| Formula | Space group | Case | Functional | Remark | Result |
|---|---|---|---|---|---|
| Sr-Rh-Ag compound Sr<sub>6</sub>Rh<sub>2</sub>Ag | P-31m, trigonal | - | WC | - | average DOS within approximately ±0.4 eV of the Fermi level 0.576 states/eV per atom |
| Fe-Pt-Pd-Ni compound Fe<sub>3</sub>PtPdNi<sub>3</sub> | P4mm, tetragonal | Co substituting for Pd, 1/4 substitution | DFT (r2SCAN) | - | a 3.630 Å; c-axis length 7.426 Å; average distance from the impurity site to the 12 nearest atoms 2.550 Å; ΔV<sub>atom</sub>/V<sub>atom</sub> -1.303 % |
| Ti-Ta-Zn compound Ti<sub>2</sub>TaZn | P4/mmm, tetragonal | - | MACE-MPA-0 (machine-learned potential) | - | lowest q = 0 optical phonon frequency ν<sub>opt</sub> (minus sign if imaginary) 129.7 cm-1 |
| Sc4SnBiN2 | P-6m2 | neutral Sc-on-Bi antisite, 32-atom cell, from the pure elements | hybrid DFT (HSE06) | doubtful: it includes the strain energy of another functional's geometry | E<sub>f</sub> 0.6 eV |
| Sr-Au-Zn-Sn compound SrAu<sub>2</sub>ZnSn | I-4m2, tetragonal | neutral Sn vacancy defect, relative to the pure elements, supercell of 25 atoms | DFT (r2SCAN) | - | E<sub>f</sub> 1.3 eV |
| Fe-Ir-Al compound Fe<sub>4</sub>IrAl<sub>5</sub> | P4/mmm, tetragonal | (110) slab, 6.1 Å slab | hybrid DFT (HSE06) | doubtful: it includes the strain energy of another functional's geometry | surface energy σ 1.3 J m⁻² |
| titanium niobium germanide (TiNb<sub>2</sub>Ge<sub>6</sub>) | C222, orthorhombic | - | optB88-vdW | - | average DOS within approximately ±0.4 eV of the Fermi level 0.336 states/eV per atom |
| cesium nickel iodide (CsNiI<sub>3</sub>) | P6<sub>3</sub>/mmc, hexagonal | (10-10) slab, 20.5 Å slab | DFT (r2SCAN) | not the ground state | net magnetic moment μ 0.4 μB/atom |
| Pt-Pd-Sn compound Pt<sub>6</sub>PdSn | P4/mmm, tetragonal | neutral Pt vacancy defect (next to 4 Pd and 8 Pt), relative to the pure elements, supercell of 32 atoms | r²SCAN+SOC | doubtful: it includes the strain energy of another functional's geometry | E<sub>f</sub> 1.5 eV |
| magnesium zirconium antimonide (MgZrSb<sub>2</sub>) | P-3m1, trigonal | (10-10) slab, 14.1 Å slab | DFT (PBEsol) | - | surface energy σ 0.9 J m⁻² |
| Ag<sub>2</sub>HPS<sub>4</sub> | P1, triclinic | Si substituting for P, 1/4 substitution | DFT (PBEsol) | - | theoretical maximum gap around the Fermi energy 1.746 eV; theoretical energy separation between the highest filled and lowest empty states 0.000 eV |
| La-Ni-Ga compound LaNi<sub>2</sub>Ga | R-3m, rhombohedral | (11-20) slab, 12.4 Å slab | HSEsol | doubtful: it includes the strain energy of another functional's geometry | surface energy σ 1.5 J m⁻² |
| indium selenide (In<sub>3</sub>Se) | R-3m, rhombohedral | (11-20) slab, 5.9 Å slab | PET-MAD-S 1.6 (machine-learned potential) | - | surface energy σ 0.3 J m⁻² |
| Co-Pt-Pd compound Co<sub>3</sub>PtPd | R3m, rhombohedral | - | DFT (PBEsol) | - | average DOS within approximately ±0.4 eV of the Fermi level 1.060 states/eV per atom; DOS spin polarization near E<sub>F</sub> -62.90 %; maximum atom-resolved spin moment 1.904 μB |
| ordered K<sub>0.5</sub>Na<sub>0.5</sub>CuS | Imm2, orthorhombic | - | DFT (r2SCAN) | - | heat of formation -0.8 eV/atom |
| TaGdNaKO<sub>5</sub> | P4/nmm, tetragonal | S substituting for O (4-fold site), 1/20 substitution | hybrid DFT (HSE06) | doubtful: it includes the strain energy of another functional's geometry | substitution energy E<sub>sub</sub> 3.1 eV |